Simulation summary

HSEsol run on orthorhombic CrMgRu₂Zn in Pmmn, +2.25% biaxial strain in the (100) plane, other dimensions held finished: calculated E_gap = 0.00 eV